Within r2SCAN+rVV10, the band of the antisymmetric Si-H stretch of SiH3 bonded to Si (4 modes per cell) at the reacting site after the step Si2H6(g) → SiH3* + SiH3* (at an adatom and the nearest rest atom (bare Si and bare Si)) on clean Si(111)-2×2 with adatoms (cell area 1.5 nm²) (remark: the product may have lower forms) is found to have a ν̃_harm of the band's lowest-wavenumber component of 2202 cm^-1 and a max. harmonic freq. in the band of 2216 cm^-1.